- Ru(0001) (clean) vs. a-SiO2 (4.1 OH nm⁻²), initial uptake of TaCl5 after the inhibitor aniline (100 Pa; a full layer wherever it stays), precursor gas at 10 Pa: transition-state theory on rev-vdW-DF2//r2SCAN+rVV10 (no better than guessing on published processes) (remark: this method missed its lab check on sticking probabilities; first steps on ideal surfaces, not a film's selectivity; one patch of a glass that a learned potential made; the limits are for a further step that takes 1 s or no time; the slab has a lower form; this approach missed its lab check on selectivity; uptake on Ru(0001) may be too high) lower bound on the base-10 logarithm of the uptake rate on Ru(0001) relative to SiO2 at 550 °C -2.2, upper bound of log_10(r_Ru(0001)/r_SiO2), r = uptake rate, at 550 °C 1.0